Computed values

At the Stillinger-Weber (force field) level, Cd5HgSe3Te3 (Cm, monoclinic) ([100] axis strained uniaxially by +0.5%) shows an energy difference ΔE with respect to the unstrained lattice of 0.142 meV atom⁻¹ and a uniaxial stress (tension positive) of 0.303 GPa.